HSE06 run on cubic indium sesquioxide, In vacancy defect (Vac_In), charge 0, spin 1/2, on the In site with 6 O at a mean 2.19 Å, about C2 symmetry, nucleus: In with 6 O at 2.10 to 2.31 Å, 4.47 Å from the atom with the most spin, mean of 2 alike finished: quadrupole coupling eQVzz/h of ¹¹⁵In = 183 MHz, field-gradient asymmetry η = 0.61, net spin on the atom (in its Voronoi cell) = 0.000 electrons